DFT results

r²SCAN predicts that LaInTeO6 (space group P-31c) has an average volume per atom of 14.4 Å³ per atom.
r2SCAN+U predicts that GdAg7Mn7InF48 (space group P1) has an average volume per atom of 13.1 Å³ per atom.
r2SCANh predicts that Ba23AgW7TcO48 (space group F-43m) has an average volume per atom of 17.1 Å³ per atom.
r²SCAN predicts that Nb7N9 (space group P3121) has an average volume per atom of 11.4 Å³ per atom.